DFT results

| formula | space group | system | functional | static k value |
|---|---|---|---|---|
| Y6MoO12 | R-3 | - | r2SCAN+D3(BJ) | 26.0 |
| CuGaBr4 | I-4 | - | PBEsol | 5.7 |
| ordered Ge0.5Si0.5O2 | I41md | (001) plane strained biaxially by +3% | PBEsol | 21.2 |
| CsNa2SbSe4 | I-42m | - | PBEsol | 8.1 |